Calculated properties

3C-SiC (F-43m), interstitial Ti, charge +4, no free-carrier scattering, 1e20 defects/cm³; PBEsol (partly with r2SCAN force constants) + T-matrix and Boltzmann transport (remark: the same calculation in r2SCAN missed its lab check on dopants that give free carriers; the defect's scattering is probably a little low; from a small supercell, whose images affect the defect strongly); average phonon-defect scattering rate at 2 THz due to force-constant changes only: 0.14 ns⁻¹; average phonon-defect scattering rate at 3 THz due to force-constant changes only: 0.84 ns⁻¹; average phonon-defect scattering rate at 4 THz due to force-constant changes only: 3.2 ns⁻¹; average phonon-defect scattering rate at 6 THz due to force-constant changes only: 26 ns⁻¹; average phonon-defect scattering rate at 8 THz due to force-constant changes only: 180 ns⁻¹; average phonon-defect scattering rate at 12 THz due to force-constant changes only: 240 ns⁻¹